DFT results

At the rev-vdW-DF2 level, Cp adsorbed on Rh(211) shows a q_Bader(ads) of -0.14 e, an adsorbate-induced work function change, one adsorbate per 1.07 nm² of -0.64 eV and an ω_max of the adsorbate (harmonic) of 3110 1/cm.

According to harmonic transition-state theory on r2SCAN+rVV10//rev-vdW-DF2, TaBr* + H* → Ta* + HBr* on the silicon-terminated (10-12) surface of TaSi2 (remark: the same calculation in rev-vdW-DF2 missed its lab check on barriers; the saddle is mainly another motion than the bond's breaking) has a lg(k_f/s⁻¹) at 200 °C, site-normalised, unit coverages of -18.3, a lg(k_f/s⁻¹) at 300 °C, site-normalised, unit coverages of -12.6, a lg(k_f/s⁻¹) at 400 °C, site-normalised, unit coverages of -8.6 and a base-10 logarithm of the per-site reverse rate constant in s⁻¹ at 300 °C and unit coverages of 12.8.

According to HSE06, the point defect Ni_i in hexagonal GaN (charge +2, spin 1, about C3v symmetry, nucleus: N with 4 Ga at 2.01 to 2.06 Å and 1 Ni at 2.08 Å, 2.08 Å from the atom with the most spin, mean of 3 alike) has a p-projected spin magnetization within the atom's PAW sphere of 0.039 electrons.

At the rev-vdW-DF2 level, an adjacent top–bottom Se vacancy pair in free-standing monolayer 1T-HfSe2 (remark: depends on the cell's size; not checked against measurements) shows a formation energy in the neutral charge state (μ_Se from bulk Se) of 6.10 eV, a defect formation energy in the neutral charge state, Hf-rich limit of 2.28 eV and a defect formation energy in the neutral charge state, Se-rich limit of 6.10 eV.

At the optB88-vdW//r2SCAN+rVV10 level, the reaction [C5H14NSi]* + Hf(NMe2)4 → NMe2* + [C5H14NSi]Hf(NMe2)3* (Hf(NMe2)4 = tetrakis(dimethylamido)hafnium) at a full inhibitor layer of (dimethylamino)trimethylsilane (bound by SiMe3(NMe2) → SiC5H14N* + ½ H2; 1.9 per nm²) on bare Ru(0001) surface (supercell area of 1.57 nm²) (remark: not checked against measurements; from a constrained structure, not a true saddle) shows a transition-state energy relative to the separated reactants of 1.25 eV and an E_TS − E_IS, with the adsorbed state as initial state (IS) of 2.11 eV.

At the scalar-relativistic Hartree-Fock level, an isolated neutral Cr–Sr atom pair (lowest unrestricted SCF solution located) (remark: unlike r2SCAN's) shows a 2M_S at R = 0.5 Å of 2, a 2M_S at R = 1.2 Å of 2, a 2M_S at R = 1.3 Å of 4, a 2M_S at R = 1.4 Å of 4, a 2M_S at R = 1.5 Å of 4 and a 2M_S at R = 1.6 Å of 6.

At the PW6B95-D3(BJ)//ωB97X-D3(BJ) level, the reactant complex of the gas-phase oxidative addition Ir(C2H4)Cp + H2O → IrH(C2H4)Cp(OH) (singlet) (remark: not checked against measurements) shows a H(298 K) − ΣH(free reactants, 298 K) of -56.1 kJ mol⁻¹.

At the r2SCAN ΔSCF on r2SCAN+rVV10 geometries level, an Al atom (bonded to 2 C and Cl, and to N of the surface) of intact adsorbed AlMe2Cl on amorphous Si3N4 surface with 4.3 NH2 and 4.3 NH groups per nm² (θ = 0.86 nm⁻²) (remark: not checked against measurements; one small patch, and a learned potential made the glass; the surface is metastable, as it has a lower form) shows an Al 2p3/2 core-electron binding energy shift (ΔCEBE) relative to Al attached to 2 C and Cl in an isolated (CH3)2AlCl molecule of -3.44 eV, an initial-state part of the Al 2p3/2 shift (relative to Al bonded to 2 C and Cl in gaseous AlMe2Cl) of -2.13 eV and a final-state (screening) part of the Al 2p3/2 shift (relative to Al bonded to 2 C and Cl in gaseous AlMe2Cl) of -1.31 eV.

At the HSE06 level, the point defect Mn_Hf in m-HfO2 (charge 0, spin 3/2, about C1 symmetry, nucleus: O with 1 Mn at 2.05 Å and 3 Hf at 2.16 to 2.27 Å, 2.05 Å from the atom with the most spin) shows an a_iso(¹⁷O) of -0.14 MHz, a ¹⁷O anisotropic HFCC A_aniso (A∥ = A_iso + 2A_aniso) of 2.04 MHz, a ¹⁷O nuclear quadrupole coupling e²Qq/h of -2.76 MHz, an asymmetry parameter η of 0.21, a net spin within the atom's Voronoi cell of -0.018 electrons and a p-projected spin magnetization within the atom's PAW sphere of -0.025 electrons.

At the rev-vdW-DF2 level, TiF3 in Pm-3m (remark: open d shells are described poorly without a U) shows a maximum phonon frequency without non-analytical term correction (NAC) of 507 1/cm, a zero-point vibrational energy of 0.052 eV atom⁻¹ and a molar vibrational entropy at 298 K (per mole of formula units) of 93.7 J/(mol K).

According to HSE06 at r2SCAN's lattice, B on C's site next to interstitial O in 4H-SiC in P63mc (4H polytype, charge -1, Cs symmetry, local vibrational mode: the 2nd highest of 2) (remark: may lie within the host's longitudinal optical band) has a harmonic vibrational frequency of 987 1/cm.

According to r2SCAN, a Ga atom (bonded to 4 O; 3.68 Å from the defect) at an O vacancy holding two H (charge 0; as two H on metals; the missing O was bonded to 2 Ga and 1 Zn; nearest metals Ga at 1.8 Å, Zn at 1.9 Å, Ga at 2.2 Å, Zn at 3.2 Å and Ga at 3.2 Å) in gallium zinc oxide (amorphous, 1 Ga per 1 Zn) (remark: not checked against measurements; a learned potential made the glass; with the core hole its sign may differ) has an initial-state ΔBE(Ga 1s) vs. the Ga mean in the defect-free film of 0.01 eV and an initial-state Ga 1s core-level binding energy shift relative to the same atom in the defect-free structure of -0.09 eV.

According to transition-state theory on optB88-vdW//r2SCAN+rVV10, the reaction [C8H17S]* + MoCl5 → Cl* + [C8H17S]MoCl4 at a full inhibitor layer of 1-octanethiol (bound by OctSH + OH* → C8H17S* + H2O; 4.5 per nm²) on a-Al2O3 slab with 7.2 surface OH per nm² (A = 1.11 nm², P = 10 Pa) (remark: not checked against measurements; one patch of a glass that a learned potential made; the separated products may be too high; the slab has a lower form; with estimated vibrations) has a log10 of the first-order rate constant for desorption of the gaseous product in s⁻¹ at 400 °C of 12.0.

At the r2SCAN-D4//PBE0-D3(BJ) level, the gas-phase reaction FeCp(SiH3)(CO)2 → FeCp(SiH3)(CO) + CO (remark: this method missed its lab check; a ground state's spin is unsure) shows a bond dissociation enthalpy at 298 K of 234.1 kJ mol⁻¹.

According to PBEsol on r2SCAN+rVV10 geometries, the (10-10) 180° domain wall in wurtzite Zn0.833Be0.167O (IDB* (zigzag) domain wall, one random supercell of 216 sites, no configurational averaging) (remark: not checked against measurements) has an areal energy density of the domain wall of 167 mJ/m² and an average Peierls-type barrier for one-step motion of a flat domain wall of 280 mJ/m².

At the r2SCAN-D4//ωB97X-D3(BJ) level, dissociative electron attachment to gas-phase WO2Br yielding WOBr⁻ + O (remark: not checked against measurements; a ground state's spin is unsure) shows a thermochemical onset at 0 K of 5.80 eV.